{"formula": "(2×2) oxygen-covered Ru(0001) surface (¼ ML in threefold hcp sites)", "case": "reaction Ru(EtCp)2 → C14H17Ru* + H* (by C-H scission, on the surface's metal atoms; Ru(EtCp)2 = bis(ethylcyclopentadienyl)ruthenium) at a full inhibitor layer of (dimethylamino)trimethylsilane (bound by SiMe3(NMe2) → SiC3H9* + C2H6N*; 1.1 per nm²), simulation cell cross-section 1.76 nm²", "xc": "r2SCAN+rVV10", "remark": "the inhibitors move aside, over an unknown barrier", "Bader charge on the reacting Ru atom in the transition state [e]": 0.31, "Bader charge on the reacting C atom in the transition state [e]": -0.34, "Bader charge on the reacting H atom in the transition state [e]": 0.05}
{"formula": "amorphous-like RuO2 layer on Ru(0001) with 3.8 surface OH per nm² (modelling Ru's native oxide)", "case": "reaction C2H3O2* → C2H3O* + O* at a full inhibitor layer of acetic acid (bound by AcOH + OH* → C2H3O2* + H2O; 3.8 per nm²), simulation cell cross-section 1.57 nm²", "xc": "r2SCAN+rVV10", "remark": "one patch of a glass that a learned potential made", "Bader charge on the reacting Ru atom in the transition state [e]": 1.36, "Bader charge on the reacting C atom in the transition state [e]": 1.14, "Bader charge on the reacting O atom in the transition state [e]": -0.78}